Within DFT-PBEsol, MnS (R-3m) (-3.6% biaxial strain in the (0001) plane) is found to have a lattice parameter a of 3.450 angstrom, a length of lattice vector c of 8.948 angstrom, a theoretical density of 4.698 g/cm³, a mean nearest-neighbour distance of 2.488 angstrom, a smallest first-neighbour distance of manganese of 2.488 angstrom and a longest Mn–X distance (X = first-shell neighbor) of 2.489 angstrom. In experiments on unstrained MnS (α, cubic, Fm-3m), the density is 4 g/cm³ (298 K).
Within DFT (LDA), HfTlAlBi2 (P-4m2) (-2.4% biaxial strain in the (100) plane) is found to have a D(E) averaged from about 0.2 eV below to about 0.2 eV above E<sub>F</sub> of 0.696 states/eV per atom.
Within DFT-PBEsol, hexagonal tungsten carbide (P-6m2) (-1.5% equibiaxial strain in (0001)) is found to have a lattice parameter a of 2.858 angstrom, a length of lattice vector c of 2.847 angstrom, a theoretical density of 16.15 g/cm³, a mean nearest-neighbour distance of 2.179 angstrom, a smallest first-neighbour distance of tungsten of 2.179 angstrom and a longest W–X distance (X = first-shell neighbor) of 2.179 angstrom. Experiment gives unstrained WC (P-6m2) a = 2.906, c = 2.837 Å (X-ray diffraction) and a density of 15.8 g/cm³ (ceramic, sintered).
VTiHf<sub>2</sub>O<sub>8</sub> (C2/m) (-1.6% equibiaxial strain in (001)) was studied in DFT-PBE, where its maximum local spin moment equals 0.938 μB.
AuSb<sub>4</sub> (Ccce) was studied in DFT-PBE, where its volume equals 28 A^3/atom.
Within DFT-PBE, Ca<sub>2</sub>RuO<sub>4</sub> (dicalcium ruthenate) (Cmce) (remark: doubtful: the run may have ended in a false, metastable or unconverged electronic or spin state) is found to have a net magnetic moment μ of 0.0 Bohr magnetons per atom.
Sn (P63/mmc) was studied in DFT (LDA), where its D(E) averaged from about 0.2 eV below to about 0.2 eV above E<sub>F</sub> equals 0.036 states/eV per atom.
Within DFT-PBEsol, Sc4HfZrO10 (Amm2) (-1% biaxial strain in the (001) plane) is found to have a lattice parameter a of 10.36 angstrom, a cell parameter along the b axis of 3.881 angstrom, a length of lattice vector c of 10.48 angstrom, a theoretical density of 4.804 g/cm³, a mean nearest-neighbour distance of 2.031 angstrom and a smallest first-neighbour distance of scandium of 2.014 angstrom.
ZrTiNb4N6 (C2) was studied in DFT-r2SCAN, where its lattice parameter a equals 5.490 angstrom, its cell parameter along the b axis equals 9.207 angstrom, its length of lattice vector c equals 5.382 angstrom, its theoretical density equals 7.630 g/cm³, its mean nearest-neighbour distance equals 2.158 angstrom and its β (conventional cell) equals 107.9 deg.
Within DFT-PBEsol, GaIn<sub>2</sub>P<sub>2</sub>Sb (P3m1) (keeping the In<sub>2</sub>GaAs<sub>2</sub>Sb lattice) is found to have a mean nearest-neighbour distance of 2.563 angstrom and an average P-site bond length (4 nearest neighbors) of 2.575 angstrom.
Within PBE+U, MnLiGe<sub>2</sub>O<sub>6</sub> (C222) is found to have a volume of 15 A^3/atom.
ordered NbAs<sub>0.25</sub>P<sub>0.75</sub> (C2) was studied in SevenNet-0 (machine-learned potential), where its polycrystalline shear modulus in the Voigt-Reuss-Hill approximation equals 62.15 GPa, its VRH-averaged elastic modulus E equals 165.8 GPa, its Poisson's ratio (Voigt–Reuss–Hill average) equals 0.334, its polycrystalline longitudinal sound velocity equals 6.096 km/s, its transverse wave speed c<sub>T</sub> in a polycrystalline solid equals 3.044 km/s and its Θ<sub>D</sub> (elastic) equals 397.8 K.